Simulation summary

HISS predicts that the (100) facet of SrCuSF [P4/nmm, tetragonal] (slab thickness = 17.5 Å) has an electron affinity of 1.6 eV.